First-principles data

With HSE06, we obtain for AgCuIn2Te2Se2 (space group C2) a calculated band gap E_g of 0.8 eV.

With r²SCAN+rVV10, we obtain for a neutral Hf vacancy (VHf) in HfSe5 (space group Cmcm) (Hf-rich) an E_form of 6.8 eV.

Calculations on CdInPSe (space group R3m) with r²SCAN+rVV10 yield a shear elastic modulus of 24 GPa and a Young's modulus of elasticity of 63 GPa.

With the study of doping limits (r²SCAN, against HSE06's band edges), we obtain for CdIn2GeSb4 (space group I-42m) an E_CBM − E_pin for n-type doping of -0.143 eV and a p-type pinning level E_pin − E_VBM of -0.02 eV.

With r²SCAN+rVV10, we obtain for the (0 1 0) surface of Cs2WO4 (space group Pnma) an E_surf of 0.3 J m⁻².

With HSE06+D3, we obtain for CaPbCl4 (space group C2/m) a calculated band gap E_g of 4.6 eV.

With r2SCAN, we obtain for a F interstitial defect (F_{i}) in CoNiSi4 (space group P4/mmm) (remark: with the framework broken) a binding energy of a single interstitial F atom of -0.32 eV.

With HSE06, we obtain for pyrochlore La2Hf2O7 (space group Fd-3m) a calculated E_g^dir of 5.95 eV, a ρ_calc of 7.96 g/cm^3 and a formation energy ΔE_cp relative to the most competing phases of -66 meV/atom. When it is measured, the density is 7.84 g/cm³ (pyrochlore).

With r2SCAN, we obtain for Ni3P2 (space group C2/m) a calculated band gap E_g of 0.0 eV.

With r2SCAN, we obtain for GaV2O4 (space group I41/amd) a cell volume per atom of 10 Å³/atom.

With r2SCAN, we obtain for the (010) surface of Ca3Zn2Sn3 (space group Cmcm) an electron work function of 3.2 eV.

With HSE06, we obtain for K4TeO5 (space group I4) a calculated E_g^dir of 3.50 eV, a calculated electronic band gap E_g with SOC included of 3.48 eV, a ρ_calc of 3.27 g/cm^3 and a formation energy ΔE_cp relative to the most competing phases of -71 meV/atom.